DFT results

r2SCAN run on Sn at the hcp Ru Σ7(0001) twist boundary, occupying Ru lattice sites, 2.26 solutes per nm² (remark: the solute changed the boundary's structure) finished: shortest Sn–Ru interatomic distance = 2.74 Å, q_Bader(Sn solute) = 0.54 e, extra boundary-normal displacement of the grains compared with the clean boundary (positive = expansion) = 0.11 Å
r²SCAN on HSE06 geometries run on alpha-Al2O3 [R-3c], C on O's site next to Ga on Al's site, charge 0, spin 1, about C1 symmetry finished: integrated spin density summed over all Al sites = 0.16 electrons, integrated spin density summed over all C sites = 1.42 electrons, integrated spin density summed over all Ga sites = 0.02 electrons, integrated spin density summed over all O sites = 0.40 electrons
HSE06 run on interstitial O near the interface of SiO2 on Si0.5Ge0.5(001) strained to Si, 0.3 Å into the amorphous SiO2 from interface 1, bonded to 2 Si at charge 0, bonded to 2 Si at charge -2 (remark: one site in one model; its rebonding leaves an atom further out short of a bond) finished: net spin magnetic moment in charge state -1 = 1 μ_B, nearest-neighbour distance of the O atom (O–Si), q = -1 = 1.605 Å, IAO charge of the O atom, charge state -1 = -0.92 e, maximum on-site spin moment from Hirshfeld partitioning, on Si, charge state -1 = 0.49 μ_B
DD-PBE0 on HSE06 geometries run on InP, N_P–H_i, charge 0, spin 1/2, about C3v symmetry, nucleus: In with 1 H at 2.32 Å and 3 P at 2.55 Å, with the most spin (remark: the isotropic part lacks core polarization) finished: Fermi contact hyperfine parameter a of ¹¹⁵In = 1908 MHz, axial hyperfine parameter b for indium-115 (with A∥ = a + 2b) = 124 MHz
DD-PBE0 on HSE06 geometries run on β-Si3N4 [P63/m], Mg on Si's site next to P on Si's site, charge 0, spin 1/2, about C1 symmetry, nucleus: Si with 4 N at 1.72 to 1.74 Å, 1.74 Å from the atom with the most spin, mean of 2 alike finished: ∫(ρ↑ − ρ↓) dV over the atom's Voronoi cell = 0.004 electrons
non-spin-polarized r²SCAN+rVV10//rev-vdW-DF2 in VASP run on reaction SiBrI2* → SiBrI* + I* on C54-TiSi2(131) (remark: the same calculation in rev-vdW-DF2 missed its lab check; these minima needn't be the lowest) finished: ΔE‡_fwd relative to the local minimum adjoining the TS on the reactant side = 0.047 eV, Ea,rev from the local minimum directly following the TS = 0.357 eV
HISS + transition-state theory with a kT/h prefactor run on oxygen vacancy near the a-SiO2/β-Ga2O3(-201) interface, 0.4 Å into the amorphous SiO2 from interface 1, total charge 0, reaction: the O vacancy + H2 → 2 H on its cations (remark: one path at one site in one model; not checked against measurements) finished: common logarithm of the forward rate coefficient in s⁻¹, with zero-point correction, at 125 °C = 8.1, common logarithm of the forward rate coefficient in s⁻¹, with zero-point correction, at 400 °C = 10.3, log10 of the ZPE-corrected reverse rate constant in s⁻¹ at 125 °C = -28.7, log10 of the ZPE-corrected reverse rate constant in s⁻¹ at 400 °C = -11.4
ωB97M-V/SMD//B3LYP-D4 run on Si-N bond-breaking reaction in wet etching of silicon nitride by aqueous F⁻ (cluster model Si(NH2)3-NH2), 4 additional explicit water molecules, 1 M etchant, associative mechanism (remark: this method missed its lab check; the change with temperature is unreliable; ωB97M-V's Si-N barriers are far below those from measured etch rates) finished: maximum Gibbs energy rise from the reactants or any minimum to a later transition state at 80 °C = 63.8 kJ/mol, log10 of the Eyring rate constant per bond (s⁻¹) at 80 °C and 1 M etchant = 3.4
HSE06 band edges on the r²SCAN+rVV10 line-up run on short-circuited Rh(110)/Hf0.5Zr0.5O2(001)/Rh(110) capacitor with a monoclinic (P21/c) film, 8 cation planes thick, ordered alloy, clamped to the polar phase's lattice, twofold axis a along the polar phase's long axis, fcc Rh strained to fit the film, abrupt single-domain model (remark: this method missed its lab check) finished: electron injection barrier (average of top and bottom contacts) = 1.86 eV, mean VBO of the two electrode interfaces (EF − EV) = 3.59 eV
ωB97M-V/C-PCM//B3LYP-D4 run on H2O2-induced Si–C bond oxidation in aqueous medium for a cluster mimicking low-k SiOC:H (Si(OH)F2-CH3), pathway other than the lowest located, oxidation via two or more elementary steps, 3 additional waters treated explicitly, 1 molar etchant (remark: this method missed its lab check) finished: maximum Gibbs energy rise from the reactants or any minimum to a later transition state at 25 °C = 151.8 kJ/mol
HSE06 run on β-Ga2O3, Li_Ga center, charge 0, spin 1, on the Ga site with 4 O at a mean 1.84 Å, about C1 symmetry, nucleus: Ga with 4 O at 1.82 to 1.89 Å, 3.54 Å from the atom with the most spin (remark: the isotropic part lacks core polarization) finished: gallium-69 hyperfine parameter along the principal axis of weakest coupling = -38.9 MHz, ⁶⁹Ga A-tensor eigenvalue of intermediate magnitude = -40.4 MHz, largest-magnitude principal value of the ⁶⁹Ga hyperfine tensor = -41.3 MHz
r2SCAN run on wurtzite GaN with Zn on 8.33% of the cation sites and Ge on 8.33% of the cation sites, stress-free, one quasi-random Ga40Zn4Ge4N48 cell, lowest unconstrained path found for polarization reversal in 48 formula units (remark: not checked against measurements) finished: energy barrier for polarization reversal = 107.9 meV per formula unit
HSE06 run on ordered In0.25Al0.75As [P-43m], Mg_In center, chemically ordered alloy (remark: not checked against measurements) finished: highest stable charge state = 0.00 e, lowest value of q among the stable charge states = -1 e
r2SCAN run on a-InGaZnO (In:Ga:Zn = 1:1:4), Ga atom (bonded to 4 O; 3.94 Å from the defect) at interstitial H (charge -1; as a hydroxyl; nearest metals Zn at 2.5 Å, In at 2.6 Å, Zn at 2.9 Å, In at 2.9 Å and Zn at 3.4 Å) (remark: such values missed their lab check; a learned potential made the glass; metals trap two of the electrons, and in HSE06 such forms are almost never as stable as charge +1; includes a lasting rearrangement of the glass) finished: C_Q(⁷¹Ga) = -12.8 MHz, η (EFG) = 0.51
PBEsol on HSE06 geometries run on wurtzite GaN [P63mc], Ca on Ga's site next to a vacancy of N, charge +1, spin 1/2, about Cs symmetry, nucleus: Ga with 4 N at 1.92 to 1.98 Å, 3.02 Å from the atom with the most spin, mean of 2 alike (remark: rough, as it's sensitive to the k-mesh; the isotropic part lacks core polarization) finished: ⁶⁹Ga isotropic hyperfine coupling = 31.9 MHz, dipolar hyperfine coupling T(⁶⁹Ga) (A∥ = A_iso + 2T) = 1.96 MHz
rev-vdW-DF2 run on reaction Al(CH3)2(Cp)* → Al(CH3)(Cp)* + CH3* on Al-terminated NiAl(100) (remark: this method puts whole depositions too far uphill; an adsorbate's ring lies on the surface, and has nearly left its metal) finished: ΔEr (each adsorbed species calculated separately) = -0.29 eV
r2SCAN run on W at the Σ7 (321)[-111] symmetric tilt grain boundary in fcc Ir, substituting for Ir 3.5 Å from the boundary plane, one solute atom per 0.83 nm² (remark: this method missed its lab check) finished: segregation energy from substitutional solution in bulk iridium (negative when the solute is bound) = 0.15 eV
PBEsol on HSE06 geometries run on Ge, Au_Ge center, at the measured lattice, charge 0, spin 1/2, about Cs symmetry, nucleus: Ge with 3 Ge at 2.43 to 2.48 Å and 1 Au at 2.48 Å, with the most spin, mean of 2 alike (remark: sensitive to the k-mesh) finished: ∫(ρ↑ − ρ↓) dV over the atom's Voronoi cell = 0.103 electrons
HSE06 run on oxygen interstitial close to the amorphous Al2O3/amorphous In3GaZn2O8 interface, 6.2 Å into amorphous In3GaZn2O8 from interface 2, bonded to 1 In + 2 O at charge +2 and to 2 In + 1 Zn at charge -2 (remark: one site in one model; the defect moves or rebonds away from this site; its depth differs with its charge) finished: net spin magnetic moment in charge state -1 = 1 μ_B, nearest-neighbour distance of the O atom (O–Zn), q = -1 = 2.020 Å, IAO charge of the O atom, charge state -1 = -0.95 e, maximum on-site spin moment from Hirshfeld partitioning, on O, charge state -1 = 0.81 μ_B
r²SCAN+rVV10 run on B-Gd co-doped wurtzite AlN with 8.33% B and 8.33% Gd on the cation sites, zero pressure, single Al40B4Gd4N48 SQS realization, uniform (no nucleation or domain walls) switching through the layered hexagonal structure (remark: 4f levels left out) finished: VTS per cation = 20.40 Å³, c/a ratio in the transition-state geometry = 1.307, calculated band-gap energy (at the transition state) = 2.99 eV
r²SCAN ΔSCF on r²SCAN+rVV10 geometries run on hydroxylated monoclinic HfO2(-111), with 2.3 terminal OH and 2.3 bridging OH per nm², surface Hf atom (bonded to 6 O, and to N of the adsorbate; 1.5 Å below the adsorbate-free surface's top heavy atom; one of 2 alike) beside intact adsorbed Sn(NMe2)4, coverage 0.76 per nm² (remark: its lab check passed, but had no case like this; its calibration, in a metal, may not carry over; at best metastable, as a reacted form is lower; less sure for a transition metal in a compound) finished: BE(Hf 4f7/2) relative to E_vac of the surface prior to adsorption (single-line experimental calibration) = 21.30 eV
RPBE//rev-vdW-DF2 run on CH2CHCHCH2* on Rh(100), 1.16 nm² of surface per periodic cell (remark: at best metastable in rev-vdW-DF2; a forced packing, past saturation) finished: ΔE_ads per adsorbate (mean, 4.3 nm^-2, negative = exothermic) = 0.09 eV
HSE06 run on oxygen interstitial close to the amorphous HfO2/amorphous In3GaZn2O8 interface, 0.3 Å inside amorphous In3GaZn2O8 from interface 2, 1×Hf + 1×In + 1×O bonding in charge state 0, 2×Hf + 1×In in charge state -2 (remark: one site in one model; its depth differs with its charge) finished: net spin magnetic moment in charge state -2 = 0.00 μ_B, nearest-neighbour distance of the O atom (O–Hf), q = -2 = 2.051 Å, IAO charge of the O atom, charge state -2 = -0.78 e
r²SCAN+rVV10 run on OH-terminated α-cristobalite SiO2(101), 4.9 single SiOH/nm², reaction O-La(C5H5)2* + O3 → O-La(C5H5)(C5H5O3)* (oxidant's insertion; following O-H* + LaCp3 → O-La(C5H5)2* + CpH; the grafted La is bonded to two O and two OH of the surface), cell cross-section 1.63 nm² parallel to the surface (remark: other bonds change too) finished: ZPE correction to the forward barrier from an intermediate = -0.06 eV, zero-point energy correction to the transition-state energy relative to the separated reactants = 0.04 eV, change in the product's energy relative to the separated reactants on including ZPE = 0.12 eV